DFT results

When Li adatom on a free-standing 1T-ZrS2 monolayer with a nearest-neighbour S divacancy across the layer, one vacancy in the top and one in the bottom face is calculated with RPBE on r2SCAN+rVV10 geometries (remark: the same calculation in r2SCAN+rVV10 missed its lab check; the empty opening is metastable), the energy at the penetration transition state, referenced to the free atom is -1.18 eV and the energy at the through-sheet saddle point with respect to an adatom on the defect-free sheet is 1.65 eV.
We ran RPBE on r2SCAN+rVV10 geometries on Ir adatom on a free-standing 1T-PtSe2 monolayer with a nearest-neighbour Se divacancy across the layer, one vacancy in the top and one in the bottom face (remark: the same calculation in r2SCAN+rVV10 missed its lab check) and found that its energy at the penetration transition state, referenced to the free atom is -3.53 eV and its energy at the through-sheet saddle point with respect to an adatom on the defect-free sheet is -0.37 eV.
We ran r2SCAN+rVV10 on one W atom on free-standing single-layer 1H-MoS2 with a lone substitutional Re on one Mo position (remark: this method missed its lab check) and found that its energy at the penetration transition state, referenced to the free atom is -1.95 eV, its E_f of the penetration transition state (μ_W = bulk W) is 6.41 eV and its energy at the through-sheet saddle point with respect to an adatom on the defect-free sheet is -0.02 eV.
When a single N atom on a freestanding h-BN monolayer with one B vacancy is calculated with HSE06-D3(BJ) on r2SCAN+rVV10 geometries (remark: r2SCAN+rVV10 missed the one such barrier measured; changing places with one of the sheet's atoms may be far easier; partly strain, at r2SCAN+rVV10's lattice constant), the ETS for permeation (relative to the free atom) is -8.02 eV, the energy relative to ½ N2 (at the transition state for passing through) is -3.15 eV and the energy relative to an adatom on the pristine sheet (at the transition state for passing through) is -7.82 eV.
When one Ni atom on free-standing monolayer 1H-MoS2 with two S vacancies, one in each face and as close as they can be, at 6% biaxial tension is calculated with r2SCAN+rVV10 (remark: this method missed its lab check; the saddle is unconfirmed; a lower path may be missing), the energy at the penetration transition state, referenced to the free atom is -5.12 eV, the E_f of the penetration transition state (μ_Ni = bulk Ni) is -0.28 eV and the energy at the through-sheet saddle point with respect to an adatom on the defect-free sheet is -1.56 eV.
We ran rev-vdW-DF2 on r2SCAN+rVV10 geometries on one magnesium atom on an unsupported 1T-phase TiS2 monolayer with one sulfur vacancy on the upper side (remark: the same calculation in r2SCAN+rVV10 missed its lab check) and found that its energy at the penetration transition state, referenced to the free atom is -0.05 eV and its energy at the through-sheet saddle point with respect to an adatom on the defect-free sheet is 2.38 eV.
We ran rev-vdW-DF2 on r2SCAN+rVV10 geometries on one Ir atom on free-standing monolayer 1H-MoTe2 with O in place of one Te of the upper face (remark: the same calculation in r2SCAN+rVV10 missed its lab check; may not be converged) and found that its energy at the penetration transition state, referenced to the free atom is -3.61 eV and its energy at the through-sheet saddle point with respect to an adatom on the defect-free sheet is 0.05 eV.
We ran r2SCAN+rVV10 on an isolated bromine atom on freestanding graphene with a one-ring, six-atom nanopore whose 6 rim carbons are replaced by nitrogen (remark: r2SCAN+rVV10 missed the one such barrier measured; may not be converged) and found that its ETS for permeation (relative to the free atom) is 0.18 eV and its energy relative to ½ Br2 (at the transition state for passing through) is 1.33 eV.
We ran rev-vdW-DF2 on r2SCAN+rVV10 geometries on one Mn atom on free-standing graphene with a six-atom hole (one ring) whose 6 rim atoms each carry one F (remark: the same calculation in r2SCAN+rVV10 missed its lab check; the top is a crossing of two electronic states) and found that its energy at the penetration transition state, referenced to the free atom is 0.55 eV and its energy at the through-sheet saddle point with respect to an adatom on the defect-free sheet is 0.75 eV.
We ran HSE06+rVV10 on r2SCAN+rVV10 geometries on single Pb atom on freestanding pristine monolayer 1T-SnS2 (remark: the same calculation in r2SCAN+rVV10 missed its lab check; may not be converged; the highest hop lies on one face, not in the crossing) and found that its energy at the penetration transition state, referenced to the free atom is -0.30 eV.
We ran RPBE on r2SCAN+rVV10 geometries on one indium atom on an unsupported 1T-phase PtSe2 monolayer with one selenium vacancy on the upper side (remark: the same calculation in r2SCAN+rVV10 missed its lab check; may not be converged; the highest hop lies on one face, not in the crossing) and found that its energy at the penetration transition state, referenced to the free atom is -0.58 eV and its energy at the through-sheet saddle point with respect to an adatom on the defect-free sheet is 0.52 eV.
When Re on free-standing 1L h-BN with an H-passivated single-ring hexavacancy, one H on each of its 6 edge atoms is calculated with rev-vdW-DF2 on r2SCAN+rVV10 geometries (remark: the same calculation in r2SCAN+rVV10 missed its lab check; the path didn't fully converge; a second code binds it more weakly), the energy at the penetration transition state, referenced to the free atom is -0.14 eV.
When one Mo atom on free-standing pristine monolayer 1H-WSe2 is calculated with r2SCAN+rVV10 (remark: this method missed its lab check), the energy at the penetration transition state, referenced to the free atom is 0.50 eV and the E_f of the penetration transition state (μ_Mo = bulk Mo) is 6.49 eV.
We ran rev-vdW-DF2 on r2SCAN+rVV10 geometries on a single N atom on pristine freestanding graphene (remark: r2SCAN+rVV10 missed the one such barrier measured; bonds of the sheet break open; partly strain, at r2SCAN+rVV10's lattice constant) and found that its ETS for permeation (relative to the free atom) is 3.30 eV and its energy relative to ½ N2 (at the transition state for passing through) is 8.42 eV.
We ran rev-vdW-DF2 on r2SCAN+rVV10 geometries on Al adatom on a free-standing 1T-PtS2 monolayer with a nearest-neighbour S divacancy across the layer, one vacancy in the top and one in the bottom face (remark: the same calculation in r2SCAN+rVV10 missed its lab check; the empty opening is metastable) and found that its energy at the penetration transition state, referenced to the free atom is -3.47 eV and its energy at the through-sheet saddle point with respect to an adatom on the defect-free sheet is -1.74 eV.
We ran r2SCAN+rVV10 on one Pd atom on free-standing graphene with a single C vacancy, at 4% biaxial tension (remark: this method missed its lab check; the saddle is unconfirmed) and found that its energy at the penetration transition state, referenced to the free atom is -4.69 eV, its E_f of the penetration transition state (μ_Pd = bulk Pd) is -0.26 eV and its energy at the through-sheet saddle point with respect to an adatom on the defect-free sheet is -2.90 eV.